Compound  Space group  Method  Bulk modulus B [GPa]
Cs2RbGaOS2  #14  DFT (r2SCAN)  17